First-principles data

InTaO4 in Cmcm by AM05 → hole mass (harmonic mean over directions) 1.458 m_e